First-principles data

- ordered In₀.₅Ga₀.₅Sn₃ in P4/mmm: r2SCAN real part ε_1 of the complex permittivity for 633 nm light -40, ε_2 at 633 nm 31